First-principles data

* non-crystalline InGaZnO4, Ga atom (bonded to 5 O; to 6 O without the defect; 3.49 Å from the defect) at interstitial H (charge -1; as a hydroxyl; nearest metals Ga at 2.5 Å, In at 2.7 Å, In at 2.9 Å, In at 2.9 Å and Zn at 3.0 Å): HSE06 on r²SCAN geometries (remark: such values missed their lab check; a learned potential made the glass; it may ionize in a larger cell; metals trap two of the electrons, and in HSE06 such forms are almost never as stable as charge +1; includes a lasting rearrangement of the glass) ⁷¹Ga quadrupolar coupling constant C_Q -24.9 MHz
* non-crystalline Ga2O3, Ga atom (bonded to 4 O; 3.82 Å from the defect) at interstitial H (charge -1; as a hydroxyl; nearest metals Ga at 2.5 Å, Ga at 2.5 Å, Ga at 2.8 Å, Ga at 3.0 Å and Ga at 3.0 Å): HSE06 on r²SCAN geometries (remark: such values missed their lab check; a learned potential made the glass; metals trap two of the electrons, and in HSE06 such forms are almost never as stable as charge +1; includes a lasting rearrangement of the glass) ⁷¹Ga quadrupolar coupling constant C_Q 10.0 MHz